First-principles data

We ran r²SCAN+rVV10 with PBEsol's Born charges and ε∞ on perovskite SrTiO<sub>3</sub> with 3 Sr replaced by Ba in a supercell of 4 formula units (lowest arrangement found, (001) film clamped to the lattice of SrMoO3, space group Pm, pseudocubic axes a ≤ b, single domain at 0 K and fixed strain) (remark: this method missed its lab check; functionals disagree over twofold along one direction; for one orientation of the dopants; the cell is polar, so this may be a frozen ferroelectric's response; omits the quantum motion that keeps real SrTiO3 non-polar) and found that its lowest principal static k-value is 37.5, its intermediate principal value of the static permittivity tensor is 88.6 and its largest principal zero-frequency dielectric constant is 125. We ran LDA on RP Ba<sub>3</sub>Ti<sub>2</sub>O<sub>7</sub> ((001) film at +2% biaxial strain, space group Fmm2, the ideal Ruddlesden-Popper cell's axes a ≤ b, single domain at 0 K and fixed strain) (remark: the same calculation in r2SCAN+rVV10 missed its lab check; the cell is polar, so this may be a frozen ferroelectric's response) and found that its lowest principal static k-value is 23.2, its intermediate principal value of the static permittivity tensor is 33.6 and its largest principal zero-frequency dielectric constant is 53.9. We ran LDA on a (110) superlattice of perovskite SrTiO3 and BaZrO3 (2 and 2 cation planes in turn, stress-free, space group P2, pseudocubic axes a ≤ b, single domain at 0 K and fixed strain) (remark: the same calculation in r2SCAN+rVV10 missed its lab check; the cell is polar, so this may be a frozen ferroelectric's response; omits the quantum motion that keeps real SrTiO3 non-polar) and found that its lowest principal static k-value is 33.9, its intermediate principal value of the static permittivity tensor is 56.8 and its largest principal zero-frequency dielectric constant is 118. We ran r²SCAN+rVV10 with PBEsol's Born charges and ε∞ on perovskite LaAlO3 ((111) film at -2% biaxial strain, space group C2/m, pseudocubic axes a ≤ b ≤ c, single domain at 0 K and fixed strain) (remark: not checked against measurements; its symmetry isn't settled) and found that its lowest principal static k-value is 21.8, its intermediate principal value of the static permittivity tensor is 22.7 and its largest principal zero-frequency dielectric constant is 25.3. When TiO<sub>2</sub> (anatase, 8 f.u.) with Sc on 1 of the Ti sites and 1 Li in interstitial positions (lowest arrangement found, stress-free, space group Cmm2, the ideal anatase cell's axes a ≤ b, single domain at 0 K and fixed strain) is calculated with LDA (remark: the same calculation in r2SCAN+rVV10 missed its lab check; functionals disagree over twofold along one direction; functionals give different space groups; the cell is polar, so this may be a frozen ferroelectric's response), the lowest principal static k-value is 23.5, the intermediate principal value of the static permittivity tensor is 112 and the largest principal zero-frequency dielectric constant is 164. We ran LDA on rutile TiO2 with 2 Al for Ti and 1 O vacancy in 8 formula units (lowest arrangement found, (101) film at -1% biaxial strain, space group P1, the ideal rutile cell's axes, single domain at 0 K and fixed strain) (remark: the same calculation in r2SCAN+rVV10 missed its lab check; undoped rutile TiO2 comes out much too soft) and found that its lowest principal static k-value is 27.2, its intermediate principal value of the static permittivity tensor is 37.6 and its largest principal zero-frequency dielectric constant is 63.5. When rutile TiO<sub>2</sub> with 2 Al_Ti and 1 V_O per 16-f.u. cell (lowest arrangement found, (001) film at +2% biaxial strain, space group Cm, the ideal rutile cell's axes a ≤ b, single domain at 0 K and fixed strain) is calculated with PBEsol (remark: the same calculation in r2SCAN+rVV10 missed its lab check; the rutile cell can't hold a distortion that may lower it; a very soft mode makes the permittivity uncertain normal to the film; the cell is polar, so this may be a frozen ferroelectric's response; undoped rutile TiO2 comes out much too soft), the lowest principal static k-value is 95.5, the intermediate principal value of the static permittivity tensor is 101 and the largest principal zero-frequency dielectric constant is 630. We ran PBEsol on rutile TiO<sub>2</sub> with 2 Y_Ti and 1 V_O per 8-f.u. cell (lowest arrangement found, (101) film clamped to the lattice of RuO2, space group P1, the ideal rutile cell's axes, single domain at 0 K and fixed strain) (remark: the same calculation in r2SCAN+rVV10 missed its lab check; the rutile cell is partly reconstructed; the cell is polar, so this may be a frozen ferroelectric's response; undoped rutile TiO2 comes out much too soft) and found that its lowest principal static k-value is 20.9, its intermediate principal value of the static permittivity tensor is 35.1 and its largest principal zero-frequency dielectric constant is 67.0. When an anatase TiO<sub>2</sub> supercell of 8 formula units with 2 Sc and 2 Ta substituting for Ti (lowest arrangement found, stress-free, space group P-1, the ideal anatase cell's axes a ≤ b, single domain at 0 K and fixed strain) is calculated with PBEsol (remark: the same calculation in r2SCAN+rVV10 missed its lab check), the lowest principal static k-value is 17.7, the intermediate principal value of the static permittivity tensor is 54.7 and the largest principal zero-frequency dielectric constant is 56.9. We ran r²SCAN+rVV10 with PBEsol's Born charges and ε∞ on rutile TiO2 with 1 Al for Ti and 1 interstitial H in 8 formula units (lowest arrangement found, (001) film at 0% biaxial strain, space group P1, the ideal rutile cell's axes a ≤ b, single domain at 0 K and fixed strain) (remark: this method missed its lab check; undoped rutile TiO2 comes out much too soft) and found that its lowest principal static k-value is 71.2, its intermediate principal value of the static permittivity tensor is 88.7 and its largest principal zero-frequency dielectric constant is 131. We ran r²SCAN+rVV10 with PBEsol's Born charges and ε∞ on In-doped anatase TiO<sub>2</sub> with 4 In substituting for Ti and 2 oxygen vacancies per 8 formula units (lowest arrangement found, stress-free, space group C2/m, the ideal anatase cell's axes a ≤ b, single domain at 0 K and fixed strain) (remark: this method missed its lab check; the anatase cell is partly reconstructed) and found that its lowest principal static k-value is 10.9, its intermediate principal value of the static permittivity tensor is 11.5 and its largest principal zero-frequency dielectric constant is 18.6. We ran r²SCAN+rVV10 with PBEsol's Born charges and ε∞ on rutile-type TiO<sub>2</sub> with 1 substitutional Al on the Ti sublattice and 1 interstitial Li per 8-formula-unit cell (lowest arrangement found, stress-free, space group P1, the ideal rutile cell's axes a ≤ b, single domain at 0 K and fixed strain) (remark: this method missed its lab check; the cell is polar, so this may be a frozen ferroelectric's response; undoped rutile TiO2 comes out much too soft) and found that its lowest principal static k-value is 54.1, its intermediate principal value of the static permittivity tensor is 70.8 and its largest principal zero-frequency dielectric constant is 101.